Simulation summary

compound & space group & case & measured & method & remark & result \\
\hline
Zn$_2$Ni$_3$Hf & P-3m1 & - & - & MS-PBEl & - & electronic density of states near the Fermi level (within about 0.4 eV) 0.590 states/eV per atom \\
Hf2Zr3TiIn2 & Fmmm & - & - & BEEF-vdW & - & electronic density of states near the Fermi level (within about 0.4 eV) 1.041 states/eV per atom; mixing energy relative to HfTi$_2$In and HfZr$_2$In in the P4/mmm structure 13.79 meV/atom \\
Pd$_2$HfMg & Fm-3m & - & - & HISS & - & electronic density of states near the Fermi level (within about 0.4 eV) 0.473 states/eV per atom \\
BiPt$_2$Se$_3$ & R-3m & indium substituting for bismuth (In$_{Bi}$), sublattice concentration 1/4 & - & r2SCAN & - & electronic density of states near the Fermi level (within about 0.4 eV) 0.373 states/eV per atom \\
Pd$_6$BaGe$_4$ & P-6m2 & zinc substituting for germanium (Zn$_{Ge}$) (9-fold site), sublattice concentration 1/12 & - & r2SCAN+rVV10 & - & electronic density of states near the Fermi level (within about 0.4 eV) 0.383 states/eV per atom \\
τ-MnAl & P4/mmm & - & MnAl (τ, P4/mmm): ordered moment = 1.94 μB (for Mn) & r2SCAN+rVV10 & - & electronic density of states near the Fermi level (within about 0.4 eV) 0.515 states/eV per atom; degree of spin polarisation around E$_F$ -41.36 %; highest spin moment of any atom 2.828 μB \\
Y2RuAgC & P4/mmm & Cu substituting for Ag, 1 in 6 & - & HSE06 & - & electronic density of states near the Fermi level (within about 0.4 eV) 0.374 states/eV per atom \\
CuAgYLa & F-43m & - & - & LDA & - & electronic density of states near the Fermi level (within about 0.4 eV) 0.968 states/eV per atom \\
Ni$_8$PdFeMn$_2$ & Amm2 & neutral nickel vacancy (V$_{Ni}$) (site 4 of 5), supercell size: 24 atoms & - & WC & - & electronic density of states near the Fermi level (within about 0.4 eV) 1.004 states/eV per atom; degree of spin polarisation around E$_F$ -17.39 %; total magnetization of the cell 29.12 μB; highest spin moment of any atom 3.377 μB \\
GaGe2Sb & I-42d & neutral Ga-on-Sb antisite, 32-atom cell & - & r2SCAN & - & electronic density of states near the Fermi level (within about 0.4 eV) 0.169 states/eV per atom \\
NiMn$_2$Cr & Fm-3m & tin substituting for chromium (Sn$_{Cr}$), sublattice concentration 1/8 & - & PBEsol & doubtful & electronic density of states near the Fermi level (within about 0.4 eV) 1.103 states/eV per atom; degree of spin polarisation around E$_F$ -36.15 %; total magnetization of the cell 34.74 μB; highest spin moment of any atom 2.483 μB \\
Fe3W & Pm-3m & - & - & WC & - & electronic density of states near the Fermi level (within about 0.4 eV) 1.080 states/eV per atom; degree of spin polarisation around E$_F$ -31.72 %; highest spin moment of any atom 0.651 μB \\
SrLaCu2Sb2 & P-3m1 & Ca substituting for La, 1 in 4 & - & HSE12 & - & electronic density of states near the Fermi level (within about 0.4 eV) 0.281 states/eV per atom \\
Au5Sn & R32 & Rh substituting for Sn, 12.5% Rh & - & r2SCAN+SOC & - & electronic density of states near the Fermi level (within about 0.4 eV) 0.340 states/eV per atom \\
Sn$_4$Pd$_2$La$_3$ & C2/m & lutetium substituting for lanthanum (Lu$_{La}$) (8-fold site), sublattice concentration 1/12 & - & HSE06 & - & electronic density of states near the Fermi level (within about 0.4 eV) 0.408 states/eV per atom \\
AlRu$_5$Ti$_4$ & P4/mmm & - & - & PBEsol+SOC & - & electronic density of states near the Fermi level (within about 0.4 eV) 0.320 states/eV per atom \\